Calculated properties

compound & case & method & remark & kinetic energy left in the outward centre-of-mass motion of SiO once free of the surface, estimated for a recoil of 29.02 eV [eV] & kinetic energy left in the outward centre-of-mass motion of SiO once free of the surface, estimated for a recoil of 30.62 eV [eV] \\
\hline
initially bare β-Si3N4(10-10), then modified (2 N replaced by 3 O: 6.0 per nm²) & recoil ejection of SiO from the surface, kick along the outward normal to the group SiO as a whole with ligands that it shared with its neighbours, which has 3 Si-O and 1 O-Si bonds to the surface and whose Si lies 2.42 Å below the highest atom, 1.32 nm² cell at 0 K & r²SCAN molecular dynamics & not checked against measurements & 0.22 & 3.21 \\